NiRh4 [#71] / r2SCAN / states at the Fermi level per eV per atom of its element (Ni 3d) 1.20 / states at the Fermi level per eV per atom of its element (Rh 4d) 1.29
SrCu4Al8 [#139] / r2SCAN / elastic constant (C11) 195 GPa / elastic constant (C12) 55.1 GPa / elastic constant (C13) 48.3 GPa / elastic constant (C33) 208 GPa / elastic constant (C44) 71.3 GPa / elastic constant (C66) 71.8 GPa
ScMgAu2 [#225] / r2SCAN / theoretical band gap 0.00 eV
TbNiIn [#189] / r2SCAN / elastic constant (C11) 125 GPa / elastic constant (C12) 74.5 GPa / elastic constant (C13) 86.2 GPa / elastic constant (C33) 97.5 GPa / elastic constant (C44) 53.1 GPa